{"compound": "Na2Se4SiZn", "space_group": "I-4", "system": "P = 2 GPa", "method": "DFT (r2SCAN)", "conduction-band effective mass [m_e]": 0.24}
{"compound": "CdHfN2", "space_group": "I4_1/amd", "method": "HSEsol", "conduction-band effective mass [m_e]": 0.23}
{"compound": "C7H5NO5", "space_group": "P-1", "system": "-1.5% equibiaxial strain in (001)", "method": "r2SCAN+D3(BJ)-ATM", "conduction-band effective mass [m_e]": 3.47}
{"compound": "BeMn3Te4", "space_group": "P-4m2", "system": "+1.5% uniaxial strain along [110]", "method": "DFT (r2SCAN)", "conduction-band effective mass [m_e]": 2.40}
{"compound": "nitronium nitrate (N2O5)", "method": "r2SCAN+D3(BJ)", "conduction-band effective mass [m_e]": 7.07}
{"compound": "ordered RbI1.5Br0.5", "space_group": "C2/m", "system": "same cell size and shape as K2I3Br", "method": "TASK", "remark": "doubtful", "conduction-band effective mass [m_e]": 1.37}
{"compound": "OSY", "space_group": "P1", "method": "HISS", "conduction-band effective mass [m_e]": 0.94}
{"compound": "C4H4N8", "space_group": "P2_1/c", "system": "P = 4 GPa", "method": "rVV10", "remark": "doubtful", "conduction-band effective mass [m_e]": 1.38}